GGA-PBEsol run on BaPbN2C2S2Cl2 (Pm, No. 6), uniaxially strained by -2.4% along [010], zero transverse strain finished: average distance from each atom to its closest neighbor = 1.949 angstrom, minimum first-shell distance around S = 1.620 angstrom, d_max from S to its first coordination shell = 1.623 angstrom
GGA-PBEsol run on rock salt TiN, uniaxially strained by +0.5% along [110] finished: lowest Γ-point phonon frequency excluding acoustic modes (imaginary reported as negative) = 529.8 1/cm
PET-MAD-S 1.6+D3(BJ) (machine-learned potential) run on Mg3Zn5O8 (Cm, No. 8), (100)-plane biaxial strain: -2.25%, cell clamped out of plane finished: elastic strain energy = 12.39 meV/atom, average in-plane stress (σ_xx + σ_yy)/2 (tensile > 0) = -7.957 GPa
GGA-PBE run on Mg4HfSiO8 (C2/m, No. 12) (remark: doubtful) finished: hole conductivity effective mass (directional harmonic mean) = 3.336 m_0